DFT results

tetragonal AsS3Y4 (I4/mmm, tetragonal) by PET-MAD-S 1.6 (machine-learned potential) => incompressibility 88 GPa
BaCuAs (P-6m2) by LDA => incompressibility 65 GPa